{"compound": "Mg₆Ir₂Cu", "space_group": "P-3m1, no. 164", "method": "DFT-r2SCAN", "density [g/cm³]": 6.663, "mean distance to the nearest neighbour [Å]": 2.638, "lattice constant a [Å]": 4.512, "lattice constant c [Å]": 8.396, "mean distance from the Cu site to its 8 nearest neighbours [Å]": 2.665}
{"compound": "Ca₄Ru", "space_group": "Pm-3m, no. 221", "method": "DFT-r2SCAN", "density [g/cm³]": 2.508, "mean distance to the nearest neighbour [Å]": 3.017, "lattice constant a [Å]": 5.573, "mean distance from the Ru site to its 6 nearest neighbours [Å]": 2.786}
{"compound": "CaPtWO6", "space_group": "P312", "method": "DFT-HSE06", "density [g/cm³]": 7.314, "mean distance to the nearest neighbour [Å]": 1.979, "lattice constant a [Å]": 5.181, "lattice constant c [Å]": 5.030, "mean distance from the Ca site to its 6 nearest neighbours [Å]": 2.393}
{"compound": "ordered AgBiS₁.₅Se₀.₅", "space_group": "C2, no. 5", "method": "DFT-r2SCAN", "density [g/cm³]": 7.115, "mean distance to the nearest neighbour [Å]": 2.682, "lattice constant a [Å]": 13.50, "lattice constant b [Å]": 4.151, "lattice constant c [Å]": 6.883, "β of the conventional cell [°]": 101.7}
{"compound": "WAl", "space_group": "Pmma", "method": "DFT-r2SCAN", "density [g/cm³]": 11.47, "mean distance to the nearest neighbour [Å]": 2.704, "lattice constant a [Å]": 4.564, "lattice constant b [Å]": 2.704, "lattice constant c [Å]": 4.948, "mean distance from the Al site to its 12 nearest neighbours [Å]": 2.789}
{"compound": "WTaC₂", "space_group": "Pmm2, no. 25", "method": "DFT-r2SCAN", "density [g/cm³]": 14.77, "mean distance to the nearest neighbour [Å]": 2.213, "lattice constant a [Å]": 2.852, "lattice constant b [Å]": 2.975, "lattice constant c [Å]": 5.152, "mean distance from the Ta site to its 6 nearest neighbours [Å]": 2.254}
{"compound": "MoCu", "space_group": "P21/m", "method": "DFT-r2SCAN", "density [g/cm³]": 9.740, "mean distance to the nearest neighbour [Å]": 2.511, "lattice constant a [Å]": 2.558, "lattice constant b [Å]": 4.265, "lattice constant c [Å]": 5.017, "β of the conventional cell [°]": 96.47}
{"compound": "ScTi7", "space_group": "P-6m2", "method": "DFT-r2SCAN", "density [g/cm³]": 4.376, "mean distance to the nearest neighbour [Å]": 2.894, "lattice constant a [Å]": 5.974, "lattice constant c [Å]": 4.666, "mean distance from Ti to its 12 nearest neighbours [Å]": 2.942, "mean distance from Sc to its 12 nearest neighbours [Å]": 2.961}